{"compound": "Si(100)-2×1 saturated with one OH and one H per dimer (OH groups aligned on one side of the row)", "system": "band of the Si-H stretch of SiH bonded to three Si (one mode per cell) at the reacting site after the step O-H* + HfCl4 → O-HfCl3* + HCl, 1.2 nm² supercell", "method": "GGA-PBEsol", "remark": "not checked against measurements; the product may have lower forms", "IIR per cell (E ⊥ surface) [km/mol]": 3.3}
{"compound": "tetragonal YC2", "space_group": "I4/mmm", "system": "r2SCAN structure", "method": "r²SCAN", "Sharvin conductance per unit area through the (001) plane [×10¹⁵ S/m²]": 0.825, "Sharvin conductance per unit area through the (100) plane [×10¹⁵ S/m²]": 0.658, "Sharvin conductance per unit area through the (110) plane [×10¹⁵ S/m²]": 0.606, "Sharvin conductance per unit area through the (101) plane [×10¹⁵ S/m²]": 0.710, "Sharvin conductance per unit area through the (111) plane [×10¹⁵ S/m²]": 0.648}
{"compound": "bare Co(0001)", "system": "reaction WCl5 → WCl4* + Cl*, 0.84 nm² cell, gas at 10 Pa", "method": "transition-state theory on r2SCAN+rVV10", "remark": "this method missed its lab check on sticking probabilities; its electronic state is in doubt; the product can fall back, so it assumes a further step that takes 1 s", "log10 of the site-normalized net reaction rate in s⁻¹ at 150 °C, with competing channels neglected": 4.1, "log10 of the site-normalized net reaction rate in s⁻¹ at 250 °C, with competing channels neglected": 3.9, "log10 of the site-normalized net reaction rate in s⁻¹ at 350 °C, with competing channels neglected": 3.5, "log10 of the site-normalized net reaction rate in s⁻¹ at 450 °C, with competing channels neglected": 3.1}
{"compound": "the gas-phase dissociative electron attachment e⁻ + MeSO3H → CH3SO2⁻ + OH", "system": "parent molecule: methanesulfonic acid", "method": "ωB97M-V//ωB97X-D3(BJ)", "remark": "not checked against measurements", "reaction threshold energy from thermochemistry at 0 K [eV]": 1.30}
{"compound": "gaseous SF4Cl⁺", "system": "singlet, cation of: chlorotetrafluorosulfur", "method": "ωB97X-D3(BJ)", "maximum F-S-F angle [degrees]": 177}
{"compound": "near-surface diffusion of atomic B into the Cu(111) slab", "system": "2.0 B nm⁻², initial state: lowest-energy site ≤ 2.15 Å deep, final state: lowest-energy site 2.15–4.3 Å deep", "method": "RPBE + harmonic transition-state theory on rescaled rev-vdW-DF2 geometries and vibrations", "remark": "not checked against measurements", "log₁₀(k/s⁻¹) at 200 °C": 0.7, "log₁₀(k/s⁻¹) at 300 °C": 2.9, "log₁₀(k/s⁻¹) at 400 °C": 4.4}
{"compound": "tetragonal polymorph of HfO2 (P42/nmc) with 6.25% of its cation sites taken by Al and 6.25% by Nb", "system": "film constrained in plane to the (001) net of the polar phase, biaxially strained by -2%, own lowest-energy orientation, alloy modeled by one Hf28Al2Nb2O64 SQS", "method": "HSE06 on r2SCAN+rVV10 geometries", "remark": "not checked against measurements; the tetragonal cell is distorted, and is tetragonal only on average", "calculated energy band gap (counting any defect levels) [eV]": 4.91}
{"compound": "aqueous cleavage of the Si-H bond of Si(OSiH3)3-H (a cluster model of silicon's native oxide) by HO2⁻ (keeping its O-O bond)", "system": "with 3 extra explicit water molecules and 1 M etchant, via an associative route", "method": "LC-ωPBE-D3(BJ)/SMD//B3LYP-D4", "remark": "this method missed its lab check", "free energy of activation ΔG_act (25 °C, max. rise from reactants or any prior minimum) [kJ mol⁻¹]": 51.4, "log10 of the per-bond transition state theory rate in s⁻¹ at 25 °C in 1 M etchant": 3.8}
{"compound": "reorganized amorphous Al2O3 surface with OH termination after HF adsorption to a coverage of 7.2 nm⁻²", "system": "removal of one surface atom as H2O(g), surface unit cell of 1.11 nm²", "method": "HSE06//r2SCAN+rVV10", "remark": "not checked against measurements; a rebuilt layer, which a real surface needn't reach; an upper bound; one patch of a glass that a learned potential made", "removal energy at the easiest site found, with any ligands taken from the surface [eV]": 0.61}
{"compound": "CH3CH2CH adsorption on Ni-terminated δ-Ni2Si(100), axes ordered b < a < c", "method": "rev-vdW-DF2", "remark": "this method missed its lab check", "formation energy (reference species: CH4(g), H2(g)) [eV]": 2.04}
{"compound": "the gas-phase dissociative ionization e⁻ + IrClBr3 → IrClBr2 + Br⁺ + 2 e⁻", "method": "ωB97M-V//ωB97X-D3(BJ)", "remark": "not checked against measurements; a ground state's spin is unsure", "reaction threshold energy from thermochemistry at 0 K [eV]": 13.34}
{"compound": "RuAl", "space_group": "Pm-3m", "system": "Mn dopant on a Ru site", "method": "r²SCAN", "remark": "not checked against measurements", "Mn impurity formation energy, referenced to bulk Mn and bulk Ru [eV]": 0.00}
{"compound": "β-Ga2O3 (C2/m) with substitutional Cl_O at a concentration of 3.2×10²¹ cm⁻³ (5.56% of O sites)", "system": "periodic array of neutral dopants, site beside 3 Ga (1 of them tetrahedral), at the undoped r2SCAN lattice, no spin-orbit coupling", "method": "LAK on r2SCAN geometries", "remark": "the same calculation in HSE06 missed its lab check", "εF − εv [eV]": 5.034, "increase in the optical absorption threshold energy [eV]": 1.801, "electron effective mass from the plasma frequency [m0]": 0.627, "Drude plasma frequency [eV]": 2.64}
{"compound": "transition state for the gas-phase ligand-exchange reaction TaI5 + Si2H6 → TaHI4 + SiH3SiH2I", "system": "on the S = 0 spin surface", "method": "ωB97X-D3(BJ)", "Ta-I distance (breaking bond) [Å]": 2.89, "MBO of the breaking Ta–I bond": 0.61, "Si-H distance (breaking bond) [Å]": 1.80, "MBO of the breaking Si–H bond": 0.29, "distance between the Ta and H atoms of the bond being made [Å]": 1.79, "Mayer's bond order for the nascent tantalum-hydrogen bond": 0.58}
{"compound": "hydrogen interstitial defect in amorphous In-Ga-Zn oxide of metal composition In:Ga:Zn = 4:1:1", "system": "N = 174 atoms, sample 7", "method": "HSE06 (relaxed in HSE06)", "remark": "a learned potential made the glass; not checked against measurements; the RPA puts such levels lower in energy; corrected for the glass's own relaxation", "E_CBM − ε(+1/-1) for the lowest-energy site at each q (hydride only at q = -1) [eV]": -0.88, "+1/-1 transition level depth below the conduction band edge, from the global-minimum site of each charge state [eV]": -0.76}
{"compound": "2×1-reconstructed Si(001), otherwise H-terminated", "system": "reaction AsH2* + H* → AsH* + H2(g) (elimination from an adsorbed fragment; the group's H leaves with the other site's H) at the two atoms of one dimer (Ge-AsH2 and Ge-H), surface cell area 2.36 nm²", "method": "r2SCAN+rVV10", "remark": "not checked against measurements; its electronic state is in doubt; the path's product lies well above the lowest", "ΔE to the non-interacting products (reaction energy) [eV]": 1.77, "energy needed to release the adsorbed product into the gas phase [eV]": 0.02}
{"compound": "a-SiN:H with 20 at.% H (Si44N62H26 model)", "system": "reaction Si-H + H2S → Si-SH + H2 of one molecule with one Si-H bond, at one 1.48 Å Si–H bond selected for a low transition-state energy, attacked Si coordinated by 1 H and 3 N, leaving H by 1 Si", "method": "r2SCAN+rVV10", "remark": "not checked against measurements; the glass is a bond-switching model", "encounter complex energy relative to the infinitely separated molecule and glass [eV]": -0.80}
{"compound": "HfO2 in the polar orthorhombic Pca2_1 structure with Al replacing 12.5% and Ce replacing 6.25% of the cations, charge-balanced by vacancies on 3.12% of the O sites", "system": "zero external stress, random alloy modelled by one Hf26Al4Ce2O62 SQS", "method": "r2SCAN+rVV10", "mean static k value at fixed strain": 24.6, "static dielectric tensor component ε11 at fixed strain, with 1 along the long axis a": 20.4, "static relative permittivity εr along the b axis at constant strain": 23.4, "εcc(0) at fixed strain, c being the polar axis": 29.8}
{"compound": "amorphous phase of In-Ga-Zn-O with 4:2:3 cation stoichiometry", "system": "Ga atom (bonded to 4 O; 2.99 Å from the defect) at an O vacancy holding one H (charge -1; as H on metal; the missing O was bonded to 3 In; nearest metals In at 1.7 Å, In at 2.1 Å, In at 2.3 Å, Ga at 3.0 Å and Zn at 3.1 Å)", "method": "LAK on r2SCAN geometries", "remark": "such values missed their lab check; a learned potential made the glass; it may ionize in a larger cell; metals trap two of the electrons, and in HSE06 such forms are almost never as stable as charge +1", "⁷¹Ga quadrupole coupling C_Q (eQV_zz/h) [MHz]": 6.7}
{"compound": "a single Pd adatom on monolayer MoS2", "system": "unreacted with the surface", "method": "HSE06+D3(BJ)//r2SCAN+rVV10", "remark": "the same calculation in r2SCAN+rVV10 missed its lab check", "binding energy relative to the free atom (positive = bound) [eV]": 2.28}
{"compound": "a-InGaZnO4", "system": "O atom (bonded to 2 In and 2 Ga; to 3 In and 2 Ga without the defect; 3.65 Å from the defect) at interstitial H (charge -1; as a hydroxyl; nearest metals Ga at 2.3 Å, In at 2.4 Å, Ga at 2.4 Å, Ga at 2.6 Å and In at 3.0 Å)", "method": "r²SCAN", "remark": "such values missed their lab check; a learned potential made the glass; metals trap two of the electrons, and in HSE06 such forms are almost never as stable as charge +1; includes a lasting rearrangement of the glass", "¹⁷O QCC (C_Q) [MHz]": 4.90, "quadrupolar asymmetry": 0.53}
{"compound": "clean TiN(100) surface", "system": "reaction Ru(dmbd)(CO)3 → Ru(CO)3* + dmbd* (Ru(dmbd)(CO)3 = tricarbonyl(2,3-dimethylbutadiene)ruthenium) at a full inhibitor layer of acetylacetone (enol) (bound by Hacac → C5H7O2* + ½ H2; 3.4 per nm²), supercell area 1.78 nm², p_gas = 10 Pa", "method": "transition-state theory on rev-vdW-DF2//r2SCAN+rVV10", "remark": "not checked against measurements; from a constrained structure, not a true saddle; its electronic state is in doubt; with estimated vibrations", "log10(k/s⁻¹) from the adsorbed state at 250 °C": -51.8}
{"compound": "an adlayer of atomic Cl on Si-terminated tetragonal WSi2(112)", "system": "1.24 nm² cell", "method": "r2SCAN+rVV10//rev-vdW-DF2", "remark": "not checked against measurements; the surface itself rearranges", "adlayer formation energy per adsorbate at 6.4/nm², with gas-phase Cl2 as the reference state [eV]": -2.29, "adlayer formation energy per adsorbate at 8.0/nm², with gas-phase Cl2 as the reference state [eV]": -2.11, "adlayer formation energy per adsorbate at 9.6/nm², with gas-phase Cl2 as the reference state [eV]": -1.98, "adlayer formation energy per adsorbate at 10.5/nm², with gas-phase Cl2 as the reference state [eV]": -1.91}
{"compound": "e + P(O)H → H + PO+ + 2e (dissociative ionization, gas phase)", "method": "B2GP-PLYP-D3(BJ)//ωB97X-D3(BJ)", "remark": "not checked against measurements", "reaction threshold energy from thermochemistry at 0 K [eV]": 11.06}
{"compound": "p(2×2)-O/Ir(111) (0.25 ML, fcc hollow)", "system": "surface O atom (bonded to Ir, and to Si of the adsorbate; 0.8 Å above the adsorbate-free surface's top heavy atom) beside reacted SiH2 (split into SiH (on Ir and O) and H (on Ir)), surface concentration Γ = 0.98 nm⁻²", "method": "PBEsol ΔSCF on r2SCAN+rVV10 geometries", "remark": "its lab check passed, but had no case like this; other products may be lower", "O 1s XPS peak position on a Fermi-referenced binding-energy scale calibrated with one measured line [eV]": 529.26}
{"compound": "Pca21-phase ZrO2 with Ta on 12.5% and vacancies on 3.12% of the cation sites, the vacancies compensating the dopant charge", "system": "zero stress, single Zr27Ta4O64 SQS, single domain, axis 1 ∥ long axis, axis 3 ∥ P (fluorite reference)", "method": "HSE", "remark": "not checked against measurements", "stiffness coefficient C11 [GPa]": 316, "stiffness coefficient C22 [GPa]": 377, "stiffness coefficient C33 [GPa]": 366, "stiffness coefficient C23 [GPa]": 119, "stiffness coefficient C13 [GPa]": 88, "stiffness coefficient C12 [GPa]": 119}
{"compound": "thermal ALD of NiSi on Ni/Si-terminated NiSi(111) from Ni(Me-amd)2, then SiCl4, then H2", "system": "doses: 10 Pa for 2 s then 100 Pa for 10 s then 100 Pa for 10 s, with 5 s purges, Me-amd: N,N'-dimethylacetamidinate", "method": "a mean-field microkinetic model on optB88-vdW//rev-vdW-DF2 (worse than guessing on published processes)", "remark": "this model missed its lab check; growth from the precursor alone may be false; the precursor already loosens a ligand as it lands; the model has no sink for the precursor's carbon, so any that stays limits growth; unlimited, CVD-like growth from an endless supply of gas, off the film's composition, with solid C favoured; the precursor alone deposits more if its residues can form a compound", "net growth per cycle of nickel at a deposition temperature of 400 °C [atoms/nm²]": 2100, "net growth per cycle of silicon at a deposition temperature of 400 °C [atoms/nm²]": 0.00}
{"compound": "protolytic elimination of CH4 from In(CH3)3 + HI to form In(CH3)2I in the gas phase", "method": "ωB97M-V//ωB97X-D3(BJ)", "Eckart transmission coefficient for the highest-energy transition state at 100 °C": 1.3, "Eckart transmission coefficient for the highest-energy transition state at 200 °C": 1.2, "Eckart transmission coefficient for the highest-energy transition state at 300 °C": 1.1, "Eckart transmission coefficient for the highest-energy transition state at 400 °C": 1.1}
{"compound": "WF2 + S⁺ + 2e⁻ channel in the electron ionization of gas-phase WSF2", "method": "B2GP-PLYP-D3(BJ)//ωB97X-D3(BJ)", "remark": "not checked against measurements; a ground state's spin is unsure", "reaction threshold energy from thermochemistry at 0 K [eV]": 15.74}
{"compound": "m-phase HfO2 with P21/c symmetry", "system": "-3% biaxial strain relative to the polar phase's (101) plane, lowest-energy orientation for this phase", "method": "HSE06 on r2SCAN+rVV10 geometries", "remark": "not checked against measurements; the monoclinic phase is strongly distorted", "relative energy (polar Pca2_1 film = 0) [meV per formula unit]": -51.6}
{"compound": "gas-phase dissociative electron attachment e⁻ + BCl2(OPh) → BCl2 + OPh⁻", "method": "B2GP-PLYP-D3(BJ)//ωB97X-D3(BJ)", "remark": "not checked against measurements", "reaction threshold energy from thermochemistry at 0 K [eV]": 2.69}
{"compound": "pristine Mo(110)", "system": "reaction C4H7O* + H2O → butanal + OH* at a full inhibitor layer of butanal (bound by butanal → C4H7O* + ½ H2; 5.9 per nm²), supercell area 1.54 nm², p_gas = 10 Pa", "method": "transition-state theory on r2SCAN+rVV10", "remark": "this method missed its lab check on layers' densities and losses; a higher saddle may lie on the way; the loss may only thin the layer; the reference surface relaxed to a lower form", "log10 of the site-normalized net reaction rate in s⁻¹ at 150 °C, with competing channels neglected": -3.7, "log10 of the site-normalized net reaction rate in s⁻¹ at 250 °C, with competing channels neglected": -2.9, "log10 of the site-normalized net reaction rate in s⁻¹ at 350 °C, with competing channels neglected": -2.3, "log10 of the site-normalized net reaction rate in s⁻¹ at 450 °C, with competing channels neglected": -1.9}